monoclinic Cu3 Na2 O4 (space group #12) / r2SCAN / net magnetic moment μ 0.00 μB/atom
rhombohedral Ag1 I6 Na2 Pu1 (space group #146) / r²SCAN+U / net magnetic moment μ 0.50 μB/atom
monoclinic Na2 Np1 Sb1 Se4 (space group #10) / r²SCAN+rVV10 / net magnetic moment μ 0.00 μB/atom
CsMnP2S7 (space group C2) / r²SCAN+rVV10 / net magnetic moment μ 0.36 μB/atom
orthorhombic Ag3 F8 Rh1 (space group #21) / r2SCAN / net magnetic moment μ 0.00 μB/atom
rhombohedral I1 O1 Pa1 (space group #166) / r²SCAN+rVV10 / net magnetic moment μ 0.00 μB/atom
Cr4Ga (space group I4/m) / r2SCAN / net magnetic moment μ 0.00 μB/atom
orthorhombic La1 O8 Ru1 Sr3 Zn1 (space group #38) / r2SCAN / net magnetic moment μ 0.00 μB/atom
C20H22CuN4O8 (space group P-1) / r²SCAN+rVV10 / net magnetic moment μ 0.02 μB/atom
monoclinic Au1 Sn2 Y2 (space group #12) / r2SCAN / net magnetic moment μ 0.06 μB/atom
monoclinic Cr4 S8 Tl1 V1 (space group #8) / r2SCAN / net magnetic moment μ 0.00 μB/atom
tetragonal Al2 Cu1 Ir1 Ni2 Ti2 (space group #115) / r2SCAN / net magnetic moment μ 0.00 μB/atom
tetragonal Mn1 Pt4 Sc3 (space group #123) / r2SCAN / net magnetic moment μ 0.00 μB/atom
V2Cu3Sb4 (space group P63/mmc) / r2SCAN / net magnetic moment μ 0.00 μB/atom
L10 CrPt / r2SCAN / net magnetic moment μ 0.00 μB/atom
rhombohedral Cu2 Ir1 Pt1 (space group #166) / r2SCAN / net magnetic moment μ 0.10 μB/atom